Simulation summary

RPBE run on germanium (Ge), gallium substitutional neighboring a phosphorus substitutional, experimental lattice constants, q = 0, C_3v point group finished: mean distance from P to 3 Ge neighbours (for the defect's P, 64-site cell, one k-point) = 2.402 Å